Computed values

[HSE06] orthorhombic InSc4S2 in Cmcm, neutral vacancy on the S sublattice, supercell size: 28 atoms: near-Fermi-level density of states (DOS, window half-width ≈ 0.4 eV) = 0.505 states/eV per atom
[r2SCAN] TiRu2Ni in P4/mmm: near-Fermi-level density of states (DOS, window half-width ≈ 0.4 eV) = 0.907 states/eV per atom
[rMS-RPBEl] monoclinic Ir4PdTi11 in Cc, far configuration: near-Fermi-level density of states (DOS, window half-width ≈ 0.4 eV) = 1.105 states/eV per atom
[r2SCAN] cubic IrRuTaSc in F-43m, Mo-for-Ta substitution, 1 out of 8: near-Fermi-level density of states (DOS, window half-width ≈ 0.4 eV) = 0.789 states/eV per atom
[PBEsol] triclinic Nb2Cu3O8 in P-1, Cl-for-O substitution (site 3 of 4), 6.25% Cl-doped (remark: not the ground state): near-Fermi-level density of states (DOS, window half-width ≈ 0.4 eV) = 0.284 states/eV per atom, spin polarization near the Fermi level = -51.45 %, total magnetization of the cell = 4.997 μB, maximum local spin moment = 0.579 μB
[rVV10] 6R-TaS2 in R3m, Fe-for-Ta substitution (site 1 of 2), 1 out of 8: near-Fermi-level density of states (DOS, window half-width ≈ 0.4 eV) = 0.463 states/eV per atom
[HISS] orthorhombic BiHf9Si5 in Cmmm, small pair separation: near-Fermi-level density of states (DOS, window half-width ≈ 0.4 eV) = 0.411 states/eV per atom
[HSE06] rhombohedral SnAg3Se3 in R-3: near-Fermi-level density of states (DOS, window half-width ≈ 0.4 eV) = 0.251 states/eV per atom
[HSE06] orthorhombic W3TaS2Se6 in Pmm2, Br-for-Se substitution (site 1 of 3), 1 out of 12: near-Fermi-level density of states (DOS, window half-width ≈ 0.4 eV) = 0.169 states/eV per atom
[r2SCAN+SOC] orthorhombic HgIn19Ti8 in Cmmm (remark: doubtful: the average over energy may be far from the value at the Fermi level itself, and can even change the other way): near-Fermi-level density of states (DOS, window half-width ≈ 0.4 eV) = 0.660 states/eV per atom
[TM] cubic RuTa15 in Pm-3m, neutral O at an interstitial site, supercell size: 32 atoms: near-Fermi-level density of states (DOS, window half-width ≈ 0.4 eV) = 1.011 states/eV per atom
[PBEsol] trigonal V2Nb5CN6 in P3m1: near-Fermi-level density of states (DOS, window half-width ≈ 0.4 eV) = 0.313 states/eV per atom
[r2SCAN] tetragonal Au2Ni in I4/mmm: near-Fermi-level density of states (DOS, window half-width ≈ 0.4 eV) = 1.147 states/eV per atom
[rev-vdW-DF2] trigonal SnNbZrS6 in P3m1, Se-for-S substitution (site 5 of 6), 1 out of 24: near-Fermi-level density of states (DOS, window half-width ≈ 0.4 eV) = 0.274 states/eV per atom
[OFR2] Ca3Mg2Au3 in P-31m: near-Fermi-level density of states (DOS, window half-width ≈ 0.4 eV) = 0.539 states/eV per atom
[r2SCAN-L] Zr3Ti5N8 in R-3m: near-Fermi-level density of states (DOS, window half-width ≈ 0.4 eV) = 0.409 states/eV per atom
[r2SCAN+SOC] tetragonal In2PdZr in P4/mmm: near-Fermi-level density of states (DOS, window half-width ≈ 0.4 eV) = 0.424 states/eV per atom
[HSE06] monoclinic Zn4Ag5Au2 in C2/m, Ni-for-Zn substitution (next to 7 Ag, 2 Au and 3 Zn), 1 out of 12: near-Fermi-level density of states (DOS, window half-width ≈ 0.4 eV) = 0.232 states/eV per atom
[r2SCAN] cubic InRhRuHf in F-43m, Ga-for-In substitution, 1 out of 8: near-Fermi-level density of states (DOS, window half-width ≈ 0.4 eV) = 0.171 states/eV per atom
[PBEsol] monoclinic ScYLa2 in Cm, neutral vacancy on the Y sublattice, supercell size: 36 atoms: near-Fermi-level density of states (DOS, window half-width ≈ 0.4 eV) = 1.502 states/eV per atom
[optB86b-vdW] monoclinic NiCo2FeB4 in Pm: near-Fermi-level density of states (DOS, window half-width ≈ 0.4 eV) = 0.395 states/eV per atom
[r2SCAN] Ba3SrSi6 in Amm2: near-Fermi-level density of states (DOS, window half-width ≈ 0.4 eV) = 0.443 states/eV per atom
[HSE06] orthorhombic ordered Zr1.25Ti0.75N in Pmm2, neutral H at an interstitial site, supercell size: 36 atoms: near-Fermi-level density of states (DOS, window half-width ≈ 0.4 eV) = 0.364 states/eV per atom
[PBEsol] hexagonal SnIrNp in P-62m, Ga-for-Sn substitution, 11.1% Ga-doped: near-Fermi-level density of states (DOS, window half-width ≈ 0.4 eV) = 2.117 states/eV per atom, spin polarization near the Fermi level = 79.83 %, total magnetization of the cell = 29.93 μB, maximum local spin moment = 3.258 μB